1. Sr6SnO8 (No. 225): r²SCAN 5s orbital population per Sn atom (occupied states) 0.8, normalized first moment of the occupied Sn 5s projected density of states about the VBM -5.11 eV, 5p orbital population per Sn atom (occupied states) 1.0, normalized first moment of the occupied Sn 5p projected density of states about the VBM -2.58 eV, 2p orbital population per O atom (occupied states) 5.3, normalized first moment of the occupied O 2p projected density of states about the VBM -0.91 eV
2. CsBaBiI6 (No. 149): r2SCAN+rVV10 6p orbital population per Bi atom (occupied states) 2.3, 5p orbital population per I atom (occupied states) 5.5, normalized first moment of the occupied I 5p projected density of states about the VBM -0.77 eV
3. Y2Co3 (No. 71): r²SCAN 4d orbital population per Y atom (occupied states) 2.3, centroid of the occupied Y 4d PDOS (EF = 0) -2.10 eV, 3d orbital population per Co atom (occupied states) 7.8, centroid of the occupied Co 3d PDOS (EF = 0) -2.35 eV
4. Sr7CaMn5Ti3O24 (No. 8): r2SCAN+U 3d orbital population per Mn atom (occupied states) 4.8, normalized first moment of the occupied Mn 3d projected density of states about the VBM -4.32 eV, 3d orbital population per Ti atom (occupied states) 2.0, normalized first moment of the occupied Ti 3d projected density of states about the VBM -3.50 eV, 2p orbital population per O atom (occupied states) 5.1, normalized first moment of the occupied O 2p projected density of states about the VBM -2.44 eV
5. NaTi2N3 (Cmcm): r²SCAN 3d orbital population per Ti atom (occupied states) 2.2, normalized first moment of the occupied Ti 3d projected density of states about the VBM -3.05 eV, 2p orbital population per N atom (occupied states) 4.2, normalized first moment of the occupied N 2p projected density of states about the VBM -2.72 eV
6. YCu3Pt4O12 (No. 204): r2SCAN+U 2p orbital population per O atom (occupied states) 5.0, centroid of the occupied O 2p PDOS (EF = 0) -5.26 eV
7. Rh4Zn2AlSn (P4/mmm): r²SCAN 5s orbital population per Sn atom (occupied states) 1.3, centroid of the occupied Sn 5s PDOS (EF = 0) -8.94 eV, 5p orbital population per Sn atom (occupied states) 2.8, centroid of the occupied Sn 5p PDOS (EF = 0) -4.66 eV
8. Cs4SnO4 (P21/c): r2SCAN+rVV10 2p orbital population per O atom (occupied states) 5.2, normalized first moment of the occupied O 2p projected density of states about the VBM -0.79 eV
9. La2Ni3Sb4 (P-4m2): r²SCAN 5d orbital population per La atom (occupied states) 2.3, centroid of the occupied La 5d PDOS (EF = 0) -2.52 eV, 4f orbital population per La atom (occupied states) 0.2, centroid of the occupied La 4f PDOS (EF = 0) -1.69 eV, 3d orbital population per Ni atom (occupied states) 9.0, centroid of the occupied Ni 3d PDOS (EF = 0) -1.93 eV
10. CrSnS3 (No. 148): r2SCAN+rVV10 3d orbital population per Cr atom (occupied states) 4.7, normalized first moment of the occupied Cr 3d projected density of states about the VBM -2.55 eV, 5s orbital population per Sn atom (occupied states) 1.5, normalized first moment of the occupied Sn 5s projected density of states about the VBM -6.90 eV, 5p orbital population per Sn atom (occupied states) 1.8, 3p orbital population per S atom (occupied states) 4.6
11. TlPbCeBr6 (No. 163): r2SCAN+U 6s orbital population per Tl atom (occupied states) 2.0, normalized first moment of the occupied Tl 6s projected density of states about the VBM -4.13 eV, 6p orbital population per Tl atom (occupied states) 0.7, 6s orbital population per Pb atom (occupied states) 2.0, normalized first moment of the occupied Pb 6s projected density of states about the VBM -7.08 eV, 6p orbital population per Pb atom (occupied states) 1.3
12. C10H13NO5Rh (No. 2): r2SCAN+rVV10 2p orbital population per C atom (occupied states) 2.6, normalized first moment of the occupied C 2p projected density of states about the VBM -6.21 eV, 2p orbital population per O atom (occupied states) 4.7, normalized first moment of the occupied O 2p projected density of states about the VBM -5.31 eV
13. SrRuO3 (No. 8): r²SCAN 4d orbital population per Ru atom (occupied states) 6.0, normalized first moment of the occupied Ru 4d projected density of states about the VBM -4.19 eV, 2p orbital population per O atom (occupied states) 5.0, normalized first moment of the occupied O 2p projected density of states about the VBM -4.36 eV
14. C3H18ClLaNO13P3 (Cc): r2SCAN+rVV10 4f orbital population per La atom (occupied states) 0.2, normalized first moment of the occupied La 4f projected density of states about the VBM -2.05 eV, 2p orbital population per C atom (occupied states) 3.2, normalized first moment of the occupied C 2p projected density of states about the VBM -4.37 eV, 3p orbital population per P atom (occupied states) 1.3, normalized first moment of the occupied P 3p projected density of states about the VBM -4.77 eV
15. LaAu2Zn6 (No. 123): r²SCAN 5d orbital population per La atom (occupied states) 2.4, centroid of the occupied La 5d PDOS (EF = 0) -2.52 eV, 4f orbital population per La atom (occupied states) 0.2, centroid of the occupied La 4f PDOS (EF = 0) -2.03 eV, 5d orbital population per Au atom (occupied states) 9.7, centroid of the occupied Au 5d PDOS (EF = 0) -5.11 eV
16. CuGaW2O8 (No. 15): r²SCAN 5d orbital population per W atom (occupied states) 3.1, normalized first moment of the occupied W 5d projected density of states about the VBM -6.59 eV, 2p orbital population per O atom (occupied states) 4.9, normalized first moment of the occupied O 2p projected density of states about the VBM -5.25 eV
17. Zr4ZnSn (No. 124): r²SCAN 5p orbital population per Sn atom (occupied states) 3.0, centroid of the occupied Sn 5p PDOS (EF = 0) -2.78 eV
18. Sr11Mg2Si10 (No. 12): r²SCAN 3p orbital population per Si atom (occupied states) 3.8, centroid of the occupied Si 3p PDOS (EF = 0) -2.12 eV
19. Ti2PdAu (No. 123): r²SCAN 3d orbital population per Ti atom (occupied states) 2.9, centroid of the occupied Ti 3d PDOS (EF = 0) -1.71 eV, 4d orbital population per Pd atom (occupied states) 9.2, centroid of the occupied Pd 4d PDOS (EF = 0) -3.79 eV, 5d orbital population per Au atom (occupied states) 9.6, centroid of the occupied Au 5d PDOS (EF = 0) -5.39 eV
20. ordered HfIn0.5Al0.5 (No. 123): r²SCAN 3p orbital population per Al atom (occupied states) 2.2, centroid of the occupied Al 3p PDOS (EF = 0) -2.98 eV
21. SrAg6Al6 (No. 71): r²SCAN 4d orbital population per Ag atom (occupied states) 9.8, centroid of the occupied Ag 4d PDOS (EF = 0) -5.55 eV, 3p orbital population per Al atom (occupied states) 2.6, centroid of the occupied Al 3p PDOS (EF = 0) -3.76 eV
22. Ba4Y2Cu6NiO15 (No. 8): r2SCAN+U 5p orbital population per Ba atom (occupied states) 5.9, centroid of the occupied Ba 5p PDOS (EF = 0) -10.95 eV, 4d orbital population per Y atom (occupied states) 1.2, centroid of the occupied Y 4d PDOS (EF = 0) -3.30 eV, 3d orbital population per Cu atom (occupied states) 9.2, centroid of the occupied Cu 3d PDOS (EF = 0) -3.91 eV
23. MoMnSb (No. 216): r²SCAN 4d orbital population per Mo atom (occupied states) 5.3, centroid of the occupied Mo 4d PDOS (EF = 0) -2.59 eV, 3d orbital population per Mn atom (occupied states) 6.1, centroid of the occupied Mn 3d PDOS (EF = 0) -1.77 eV, 5s orbital population per Sb atom (occupied states) 1.4, centroid of the occupied Sb 5s PDOS (EF = 0) -10.68 eV
24. ordered In0.5Ga2.5Sn2 (No. 123): r²SCAN 4p orbital population per Ga atom (occupied states) 1.7, centroid of the occupied Ga 4p PDOS (EF = 0) -4.05 eV, 5s orbital population per Sn atom (occupied states) 1.5, centroid of the occupied Sn 5s PDOS (EF = 0) -6.48 eV, 5p orbital population per Sn atom (occupied states) 2.2, centroid of the occupied Sn 5p PDOS (EF = 0) -3.54 eV